| Compound | Symmetry | Case | Functional | Remark | Result |
|---|---|---|---|---|---|
| CsHg3SbO6 | R-3, #148 | - | r²SCAN+rVV10 | - | G 14 GPa; Young's modulus of elasticity 36 GPa |
| CsAs4O6F | P1, #1 | - | rev-vdW-DF2 | - | atomic volume 18.5 Å³/atom |
| MnCuSb2 | P-3m1, #164 | - | r²SCAN | - | calculated E_gap 0.00 eV |
| Li2HgHfF8 | I-4, #82 | - | r²SCAN | - | density 6.49 g/cm^3; energy above the convex hull of competing phases -5 meV atom⁻¹; energy of cohesion 4.61 eV/atom |
| dicalcium ferrite | Pmc21, #26 | - | a study of an altermagnet's splitting in HSE06 (with r²SCAN+U's k-mesh correction) | from a coarse k-mesh | average altermagnetic splitting ⟨ΔE⟩ from HSE06 0.016 eV |
| RbPbY4Te4 | R-3m, #166 | - | r²SCAN | - | incompressibility 43 GPa |
| CsAlCl4 | I4/mcm | - | HSE | - | calculated E_gap 6.33 eV |
| Ti4CrGa3 | I4/mcm | double counting: fixed, kelvin: 600 | PBEsol+DMFT at 600 K with a fixed double counting | - | share of the density of states projected onto magnetic ions at the poorer gap edge in dynamical mean-field theory (0 if there is no gap or a wide band sets it) 0.0 % |
| Rb2Mn3Te4 | C222, #21 | - | r²SCAN+rVV10 | - | density 4.79 g/cm^3; energy above the convex hull of competing phases 5 meV atom⁻¹; energy of cohesion 3.36 eV/atom |
| LaLuO3 | R3c | - | PBEsol, at the ground state's structure | - | estimated EC − E_5d(Ce³⁺) 0.32 eV |
| V3Re3Os2B4 | P1 | no spin | r²SCAN | - | G 178 GPa; Young's modulus of elasticity 457 GPa |
| RbCrO2 | R-3m | - | r²SCAN+rVV10 | - | enthalpy of formation -2.09 eV/atom |